Simulation summary

Crystal & Symmetry & System & Method & Remark & Result \\
\hline
monoclinic gallium(III) oxide & - & Fe replacing Ga (Fe_Ga), octahedral Ga site, charge +2, 3 unpaired electrons, no free-carrier scattering, 1e20 defects/cm³, averaged over directions & r²SCAN + T-matrix and Boltzmann transport & this method missed its lab check on dopants that give free carriers; the defect's scattering is probably a little low; leaves out scattering by the defect's spin or reorientation; the change in the bonds probably reaches beyond the atoms calculated & LTC at 300 K with the defect modelled solely by changes in interatomic force constants 16.4 W m-1 K-1 \\
4H-silicon carbide & - & Pb replacing Si (Pb_Si), 4H polytype, hexagonal (h) Si site, neutral, averaged over directions & HSE06 (partly with r²SCAN force constants) + T-matrix and Boltzmann transport & the same calculation in r2SCAN missed its lab check; from a small supercell, whose images affect the defect strongly & lattice heat conductivity for 1 × 10¹⁷ defects per cubic centimetre at 300 K 464 W m-1 K-1; phononic thermal conductivity at 300 K with 1 × 10¹⁸ defects per cubic centimeter 423 W m-1 K-1; lattice thermal conductivity at 300 K for a defect concentration of 1 × 10¹⁹ cm⁻³ 311 W m-1 K-1; κph (T = 300 K, N_def = 1 × 10²⁰ cm⁻³) 142 W m-1 K-1 \\
zinc-blende gallium(III) arsenide & F-43m & Na interstitial (Na_i), charge +1, no free-carrier scattering & PBEsol (partly with r²SCAN force constants) + T-matrix and Boltzmann transport & the same calculation in r2SCAN missed its lab check on dopants that give free carriers; the defect's scattering is probably a little low & lattice heat conductivity for 1 × 10¹⁷ defects per cubic centimetre at 300 K 35.9 W m-1 K-1; phononic thermal conductivity at 300 K with 1 × 10¹⁸ defects per cubic centimeter 35.8 W m-1 K-1; lattice thermal conductivity at 300 K for a defect concentration of 1 × 10¹⁹ cm⁻³ 34.6 W m-1 K-1; κph (T = 300 K, N_def = 1 × 10²⁰ cm⁻³) 27.7 W m-1 K-1; phonon thermal conductivity at 300 K and a defect density of 1 × 10²¹ cm⁻³ 15.3 W m-1 K-1 \\
alpha-Al2O3 & R-3c & Pd on Al's site, charge +1, no free-carrier scattering, averaged over directions & HSE06 (partly with r²SCAN force constants) + T-matrix and Boltzmann transport & the same calculation in r2SCAN missed its lab check on dopants that give free carriers; the defect's scattering is probably a little low & lattice heat conductivity for 1 × 10¹⁷ defects per cubic centimetre at 300 K 37.3 W m-1 K-1; phononic thermal conductivity at 300 K with 1 × 10¹⁸ defects per cubic centimeter 37.2 W m-1 K-1; lattice thermal conductivity at 300 K for a defect concentration of 1 × 10¹⁹ cm⁻³ 36.2 W m-1 K-1; κph (T = 300 K, N_def = 1 × 10²⁰ cm⁻³) 29.9 W m-1 K-1; phonon thermal conductivity at 300 K and a defect density of 1 × 10²¹ cm⁻³ 15.9 W m-1 K-1 \\
zinc-blende aluminum arsenide & - & Zr replacing Al (Zr_Al), charge +1, no free-carrier scattering, 1e20 defects/cm³ & HSE06 (partly with r²SCAN force constants) + T-matrix and Boltzmann transport & the same calculation in r2SCAN missed its lab check on dopants that give free carriers; the defect's scattering is probably a little low & LTC at 300 K with a 20 nm boundary MFP 6.82 W m-1 K-1; LTC at 300 K with a 100 nm boundary MFP 13.5 W m-1 K-1; LTC at 300 K with a 1000 nm boundary MFP 22.2 W m-1 K-1 \\
carbon & Fd-3m & substitutional Cu impurity (Cu_C), charge -1, 2 unpaired electrons, no free-carrier scattering, 1e20 defects/cm³ & r²SCAN + T-matrix and Boltzmann transport & this method missed its lab check on dopants that give free carriers; leaves out scattering by the defect's spin or reorientation; rough, as its spin state depends on the k-points & lattice thermal conductivity κL at 300 K in the mass-only approximation for defect scattering 637 W m-1 K-1; LTC at 300 K with the defect modelled solely by changes in interatomic force constants 503 W m-1 K-1 \\
MgO & Fm-3m & C on O's site, charge +4, C relaxed off the site, like an interstitial beside a vacancy, no free-carrier scattering, 1e20 defects/cm³ & HSE06 (partly with r²SCAN force constants) + T-matrix and Boltzmann transport & the same calculation in r2SCAN missed its lab check on dopants that give free carriers; the defect's scattering is probably a little low & LTC at 300 K with a 20 nm boundary MFP 13.3 W m-1 K-1; LTC at 300 K with a 100 nm boundary MFP 19.1 W m-1 K-1; LTC at 300 K with a 1000 nm boundary MFP 25.4 W m-1 K-1 \\
bixbyite indium(III) oxide & - & H interstitial (H_i), charge +1, no free-carrier scattering & PBEsol (partly with r²SCAN force constants) + T-matrix and Boltzmann transport & the same calculation in r2SCAN missed its lab check on dopants that give free carriers; the defect's scattering is probably a little low & lattice heat conductivity for 1 × 10¹⁷ defects per cubic centimetre at 300 K 12.8 W m-1 K-1; phononic thermal conductivity at 300 K with 1 × 10¹⁸ defects per cubic centimeter 12.8 W m-1 K-1; lattice thermal conductivity at 300 K for a defect concentration of 1 × 10¹⁹ cm⁻³ 12.7 W m-1 K-1; κph (T = 300 K, N_def = 1 × 10²⁰ cm⁻³) 12.1 W m-1 K-1; phonon thermal conductivity at 300 K and a defect density of 1 × 10²¹ cm⁻³ 9.32 W m-1 K-1 \\
indium gallium zinc oxide & R3m & W replacing Ga (W_Ga), ordered model, charge +3, no free-carrier scattering, averaged over directions & PBEsol (partly with r²SCAN force constants) + T-matrix and Boltzmann transport & the same calculation in r2SCAN missed its lab check on dopants that give free carriers; the defect's scattering is probably a little low; the real, disordered material conducts heat much less well & lattice heat conductivity for 1 × 10¹⁷ defects per cubic centimetre at 300 K 23.2 W m-1 K-1; phononic thermal conductivity at 300 K with 1 × 10¹⁸ defects per cubic centimeter 23.1 W m-1 K-1; lattice thermal conductivity at 300 K for a defect concentration of 1 × 10¹⁹ cm⁻³ 22.0 W m-1 K-1; κph (T = 300 K, N_def = 1 × 10²⁰ cm⁻³) 16.7 W m-1 K-1; phonon thermal conductivity at 300 K and a defect density of 1 × 10²¹ cm⁻³ 8.45 W m-1 K-1 \\
cubic boron nitride & - & F interstitial (F_i), charge -1, no free-carrier scattering, 1e20 defects/cm³ & r²SCAN + T-matrix and Boltzmann transport & this method missed its lab check on dopants that give free carriers; the defect's scattering is probably a little low & κL (300 K, massless defect, IFC perturbation only) 340 W m-1 K-1 \\
monoclinic HfO2 & P21/c & P on O's site, threefold O site, charge +5, P relaxed off the site, like an interstitial beside a vacancy, no free-carrier scattering, averaged over directions & HSE06 (partly with r²SCAN force constants) + T-matrix and Boltzmann transport & the same calculation in r2SCAN missed its lab check on dopants that give free carriers; the defect's scattering is probably a little low; the host's anharmonic force constants fit less well than usual & lattice heat conductivity for 1 × 10¹⁷ defects per cubic centimetre at 300 K 13.0 W m-1 K-1; phononic thermal conductivity at 300 K with 1 × 10¹⁸ defects per cubic centimeter 13.0 W m-1 K-1; lattice thermal conductivity at 300 K for a defect concentration of 1 × 10¹⁹ cm⁻³ 12.3 W m-1 K-1; κph (T = 300 K, N_def = 1 × 10²⁰ cm⁻³) 8.83 W m-1 K-1; phonon thermal conductivity at 300 K and a defect density of 1 × 10²¹ cm⁻³ 4.05 W m-1 K-1 \\
w-aluminum nitride & - & Se replacing N (Se_N), charge +1, no free-carrier scattering, 1e20 defects/cm³, averaged over directions & PBEsol (partly with r²SCAN force constants) + T-matrix and Boltzmann transport & the same calculation in r2SCAN missed its lab check on dopants that give free carriers; the defect's scattering is probably a little low & LTC at 300 K with a 20 nm boundary MFP 26.2 W m-1 K-1; LTC at 300 K with a 100 nm boundary MFP 50.7 W m-1 K-1; LTC at 300 K with a 1000 nm boundary MFP 77.4 W m-1 K-1 \\